Computed values

[r²SCAN with HSE06 band edges] GaAl7N8 (space group Cm), Ga on Al's site, site 2a at 0.09 0 0.67, in the growth that favours it most: formation energy in the 0 charge state with the Fermi level at the valence band maximum = 0.08 eV